Within r2SCAN+rVV10, PdCoLa4I2 [P2/m] is found to have a color coordinate L* of 65, an a* (CIELAB colour) of -2, a CIE 1976 b* coordinate of -4 and a CIELAB chroma of 4.
Within DFT (r2SCAN), Ga4Ru5Ta [P4/mmm] is found to have a color coordinate L* of 74, an a* (CIELAB colour) of -2, a CIE 1976 b* coordinate of -1 and a CIELAB chroma of 2.
Within DFT (r2SCAN), Sc3PdGaAl2Ge2 [Amm2] is found to have a color coordinate L* of 77, an a* (CIELAB colour) of -1, a CIE 1976 b* coordinate of 1 and a CIELAB chroma of 2.
V4GeC2Sb [P-6m2] was studied in DFT (r2SCAN), where its color coordinate L* equals 77, its a* (CIELAB colour) equals -1, its CIE 1976 b* coordinate equals 4 and its CIELAB chroma equals 5.